Q: What does HSE06 give for a pair made of hydrogen at an interstitial site and an aluminum vacancy (H_{i}–V_{Al}) in theta-Al2O3 (charge 0, spin 1, on the Al site with 4 O at a mean 1.77 Å, about C1 symmetry, nucleus: Al with 4 O at 1.75 to 1.80 Å, 3.4 Å from the atom with the most spin) (remark: the isotropic part lacks core polarization)?
A: The isotropic ²⁷Al hyperfine coupling a is -7.96 MHz and the axial ²⁷Al hyperfine coupling b (A∥ = a + 2b) is -0.33 MHz.